Computed values

| compound | case | method | remark | result |
|---|---|---|---|---|
| a-InGaZnO₄ obtained at a quenching rate of 3 K ps⁻¹ | O atom (neighbours Ga at 1.74 Å (which has 3 O), Zn at 1.95 Å (4 O), Zn at 2.00 Å (4 O); 3.03 Å from the defect) at an O vacancy (charge +2; the missing O was bonded to 1 In, 1 Ga and 1 Zn; nearest metals Zn at 2.2 Å, Ga at 2.5 Å, In at 2.7 Å, Ga at 3.2 Å and In at 3.4 Å), broadened by 1 eV, energy scale aligned to the experimental peak of ZnO | r2SCAN with half a core hole | such values missed their lab check; a learned potential made the glass | O K-edge absorption onset at a cross section of 0.25 Mb 531.54 eV; O K-edge absorption centroid position in the 528–548 eV window 538.97 eV; O K-edge NEXAFS peak position (1st of 4) 533.0 eV; absorption peak position E_peak at the O K edge (peak 2 of 4) 534.8 eV; E_peak (O K-edge absorption, peak 3 of 4) 537.4 eV; energy of the 4th of 4 peaks in the oxygen K-edge X-ray absorption spectrum 543.1 eV |
| amorphous Ga-Zn mixed oxide with a molar Ga-to-Zn ratio of 2:1 | O atom (neighbours Ga at 1.83 Å (which has 4 O), Ga at 1.84 Å (5 O), Zn at 2.16 Å (6 O)), defect-free, melt-quenched sample 1, broadened by 1 eV, energy scale aligned to the experimental peak of ZnO | r2SCAN with half a core hole | such values missed their lab check; a learned potential made the glass | O K-edge absorption onset at a cross section of 0.25 Mb 532.60 eV; O K-edge absorption centroid position in the 528–548 eV window 539.31 eV; O K-edge NEXAFS peak position (1st of 2) 535.9 eV; absorption peak position E_peak at the O K edge (peak 2 of 2) 539.2 eV |
| amorphous In-Ga-Zn oxide (In:Ga:Zn = 1:4:1) | O atom (neighbours Ga at 1.90 Å (which has 6 O), Ga at 2.00 Å (6 O), In at 2.14 Å (5 O)), defect-free, quenched sample 2, 1 eV broadening, energy scale calibrated to ZnO's measured peak | LAK with a full core hole on r2SCAN geometries | such values missed their lab check; a learned potential made the glass | O K-edge absorption onset at a cross section of 0.25 Mb 531.96 eV; O K-edge absorption centroid position in the 528–548 eV window 538.85 eV; O K-edge NEXAFS peak position (1st of 3) 534.9 eV; absorption peak position E_peak at the O K edge (peak 2 of 3) 539.3 eV; E_peak (O K-edge absorption, peak 3 of 3) 544.8 eV |